Simulation summary

Calculations on orthorhombic cobalt monoboride(100) surface [Pnma] (thickness t = 10.2 Å) with PBE (remark: doubtful) yield a density of states within about 0.2 eV of the Fermi energy of 0.563 states/eV per atom.
With WC, we obtain for FeB-type zirconium monosilicide(001) surface (thickness t = 10.6 Å) a density of states within about 0.2 eV of the Fermi energy of 0.703 states/eV per atom.
With PBEsol, we obtain for hexagonal AuBeSb [P6$_{3}$mc] a density of states within about 0.2 eV of the Fermi energy of 0.129 states/eV per atom.
Calculations on orthorhombic BaZrTe$_{6}$ [Amm2] with vdW-DF-C09 yield a density of states within about 0.2 eV of the Fermi energy of 0.401 states/eV per atom.
With r2SCAN, we obtain for a 2D sheet of 1T-niobium diselenide (1L nanosheet) a density of states within about 0.2 eV of the Fermi energy of 0.666 states/eV per atom.
Calculations on TiSnS2Se2 [Pm] with PBE+D3(BJ) yield a density of states within about 0.2 eV of the Fermi energy of 0.261 states/eV per atom.
Calculations on the (100) surface of GaBi [P4/nmm] (9.3 Å film) with MS2 yield a density of states within about 0.2 eV of the Fermi energy of 0.410 states/eV per atom.
With r2SCAN, we obtain for monoclinic Ru$_{2}$GaBi(001) surface [P2$_{1}$] (thickness t = 10.1 Å) a density of states within about 0.2 eV of the Fermi energy of 0.925 states/eV per atom.